Calculated properties

Calculations on a Sr–N defect pair (SrLa–NO) in rhombohedral perovskite LaAlO3 with r²SCAN (remark: the host may rearrange around N_O–Sr_La(+1)) yield a (2+/+) defect level above the top of the valence band of 0.44 eV and a (+/−) defect level above the top of the valence band of 0.65 eV.